First-principles data

Crystal	Symmetry	Case	Theory	WF [eV]
KPtGa4Ge2(0001)	R-3m, no. 166	-	r²SCAN+rVV10	1.6
WCo2Be(111)	Fm-3m, no. 225	-	r2SCAN	5.0
Cs2Sr2Nb3O10	I4/mmm	(001) surface	r²SCAN+rVV10	1.9
VNiB3	Pmma	(113) surface, no spin	r2SCAN	4.9
La5NSe4(001)	I4/m, no. 87	-	r2SCAN	2.3
B2 FeRh	Pm-3m	(210) surface	r2SCAN	4.3
Zr5Hg4C4(0001)	P-3m1, no. 164	-	r2SCAN	4.3
Y8Rh5O8(OH)4Se4S4	P2/m	(001) surface	r²SCAN+D4	0.8
Cu3Ga2Al2	P4/mmm	(001) surface	r2SCAN	4.7
Ba2Ac3O2N3(001)	I4/mmm, no. 139	-	r²SCAN+rVV10	1.6
Ca3ZnO(211)	Pm-3m, no. 221	-	PBEsol	2.8
Mg2IrGa(0001)	P6_3/mmc, no. 194	-	r²SCAN+rVV10	3.2
Pd6Hg2Sb	Cmmm	(151) surface	r2SCAN	4.8
Zr2VAl3	R-3m	(11-20) surface	PBEsol	4.2
ScFeRh2(331)	Fm-3m, no. 225	-	r2SCAN	3.7
CaGaN(110)	P4/nmm, no. 129	-	r2SCAN	3.3
Ca5Pt3	P63/mcm	(10-12) surface	r2SCAN	2.8
Gd5IrTe4(310)	I4/m, no. 87	-	r²SCAN+rVV10	3.3
MnGa4(110)	Im-3m, no. 229	-	r2SCAN	3.9
Cu2Al(021)	Cmcm, no. 63	-	r2SCAN	4.7
Hf5As4(210)	I4/m, no. 87	-	r2SCAN	3.9
RhAuSn4(001)	P4/mmm, no. 123	-	r2SCAN	4.4
L10 PtZn(102)	-	-	r2SCAN	4.7
LiSiB6(010)	Cmce, no. 64	-	r2SCAN	4.6